DFT results

When ordered CsEuP$_{0.5}$As$_{0.5}$ (P4mm, #99) is calculated with MGGAC, the reflectance at 589 nm is 18.75 %, the refractive index at 589 nm is 2.508, the extinction coefficient at 589 nm is 0.201, the refractive index at 193 nm is 1.155 and the extinction coefficient at 193 nm is 1.252. When ordered Ta$_{0.375}$Nb$_{0.625}$ (R32, #155) is calculated with r²SCAN, the reflectance at 589 nm is 63.96 %, the refractive index at 589 nm is 3.376, the extinction coefficient at 589 nm is 4.280, the refractive index at 193 nm is 1.488 and the extinction coefficient at 193 nm is 2.994. When Ag3 C1 (P6$_3$22, #182) is calculated with r²SCAN, the reflectance at 589 nm is 46.66 %, the refractive index at 589 nm is 2.728, the extinction coefficient at 589 nm is 2.561, the refractive index at 193 nm is 1.297 and the extinction coefficient at 193 nm is 1.504. When anatase titanium(IV) oxide (I4$_1$/amd, #141) (-1% [100] uniaxial strain) is calculated with PBEsol (remark: doubtful: two programs disagree under PBEsol), the reflectance at 589 nm is 22.01 % and the extinction coefficient at 193 nm is 0.889. When Al2 La1 O6 Y1 (P-3m1, #164) is calculated with evGW0+BSE, the reflectance at 589 nm is 10.01 % and the refractive index at 589 nm is 1.925. We ran HSE06+BSE on Ga2 Mg2 O5 (P6$_3$/mmc, #194) and found that its reflectance at 589 nm is 10.60 % and its refractive index at 589 nm is 1.966. When Ag2 Au1 In6 Pd1 (P2, #3) (at the lattice parameters of PdAuAg$_2$Sn$_6$) is calculated with r²SCAN, the reflectance at 589 nm is 83.48 %, the refractive index at 589 nm is 1.264, the extinction coefficient at 589 nm is 5.048, the refractive index at 193 nm is 0.622 and the extinction coefficient at 193 nm is 1.617. We ran PBEsol on Ge2 Nb1 Pd3 (P6$_3$/mmc, #194) and found that its reflectance at 589 nm is 46.96 %, its refractive index at 193 nm is 1.663 and its extinction coefficient at 193 nm is 2.145.